Simulation summary

1. non-crystalline In–Ga–Zn oxide with [In]:[Ga]:[Zn] = 3:1:1, In atom (bonded to 5 O; 3.84 Å from the defect) at an O vacancy (charge +2; the missing O was bonded to 2 In, 1 Ga and 1 Zn; nearest metals Zn at 2.1 Å, In at 2.5 Å, In at 2.5 Å, Ga at 2.7 Å and In at 3.5 Å): r²SCAN (remark: such values missed their lab check, which had only other elements; a learned potential made the glass; includes a lasting rearrangement of the glass) quadrupole coupling C_Q of ¹¹⁵In 140 MHz, field-gradient asymmetry η 0.11
2. non-crystalline In–Ga–Zn oxide with [In]:[Ga]:[Zn] = 5:1:3, In atom (bonded to 5 O; to 6 O without the defect; 2.54 Å from the defect) at an O vacancy holding one H (charge +1; as H on metal; the missing O was bonded to 2 In and 2 Zn; nearest metals Zn at 1.7 Å, In at 2.5 Å, In at 2.7 Å, Zn at 2.8 Å and Ga at 3.1 Å): LAK on r2SCAN geometries (remark: such values missed their lab check, which had only other elements; a learned potential made the glass; includes a lasting rearrangement of the glass) quadrupole coupling C_Q of ¹¹⁵In 228 MHz
3. non-crystalline In–Ga–Zn oxide with [In]:[Ga]:[Zn] = 2:1:2, In atom (bonded to 4 O and 1 H; to 5 O without the defect; 1.89 Å from the defect) at an O vacancy holding one H (charge -1; as H on metal; the missing O was bonded to 3 In and 1 Ga; nearest metals Ga at 1.6 Å, In at 2.2 Å, In at 2.4 Å, In at 2.5 Å and Ga at 3.4 Å): LAK on r2SCAN geometries (remark: such values missed their lab check, which had only other elements; a learned potential made the glass; the structure isn't a minimum in HSE06; it may ionize in a larger cell; metals trap two of the electrons, and in HSE06 such forms are almost never as stable as charge +1) quadrupole coupling C_Q of ¹¹⁵In 184 MHz
4. low-density a-InGaZnO<sub>4</sub> (ρ = 5.53 g/cm³), In atom (bonded to 5 O and 1 H; to 6 O without the defect; 2.15 Å from the defect) at an O vacancy holding one H (charge +1; as H on metal; the missing O was bonded to 1 In and 2 Ga; nearest metals Ga at 1.7 Å, In at 2.2 Å, Ga at 2.5 Å, Zn at 3.0 Å and Ga at 3.5 Å): r²SCAN (remark: such values missed their lab check, which had only other elements; a learned potential made the glass) quadrupole coupling C_Q of ¹¹⁵In 220 MHz, field-gradient asymmetry η 0.37
5. amorphous In-Ga-Zn oxide (In:Ga:Zn = 2:1:3), In atom (bonded to 5 O; to 6 O without the defect; 2.59 Å from the defect) at an O vacancy holding one H (charge -1; as H on metal; the missing O was bonded to 2 In and 2 Zn; nearest metals Zn at 1.9 Å, In at 1.9 Å, Zn at 2.3 Å, In at 2.6 Å and Zn at 3.7 Å): r²SCAN (remark: such values missed their lab check, which had only other elements; a learned potential made the glass; it may ionize in a larger cell; metals trap two of the electrons, and in HSE06 such forms are almost never as stable as charge +1) quadrupole coupling C_Q of ¹¹⁵In -206 MHz, field-gradient asymmetry η 0.07
6. amorphous-phase In<sub>2</sub>O<sub>3</sub>, In atom (bonded to 6 O at 2.12 to 2.25 Å), defect-free, quenched sample 1: r²SCAN (remark: such values missed their lab check, which had only other elements; a learned potential made the glass; the sign means little, as η is near 1) quadrupole coupling C_Q of ¹¹⁵In -127 MHz, field-gradient asymmetry η 0.96
7. non-crystalline In–Ga–Zn oxide with [In]:[Ga]:[Zn] = 3:1:2, In atom (bonded to 6 O at 2.14 to 2.24 Å), defect-free, quenched sample 2: r²SCAN (remark: such values missed their lab check, which had only other elements; a learned potential made the glass) quadrupole coupling C_Q of ¹¹⁵In 137 MHz, field-gradient asymmetry η 0.77
8. non-crystalline In–Ga–Zn oxide with [In]:[Ga]:[Zn] = 1:1:4, In atom (bonded to 5 O; 3.86 Å from the defect) at interstitial H (charge +1; as a hydroxyl; nearest metals Zn at 2.3 Å, Ga at 2.5 Å, Zn at 2.5 Å, In at 2.6 Å and Zn at 2.9 Å): r²SCAN (remark: such values missed their lab check, which had only other elements; a learned potential made the glass; includes a lasting rearrangement of the glass) quadrupole coupling C_Q of ¹¹⁵In 123 MHz, field-gradient asymmetry η 0.70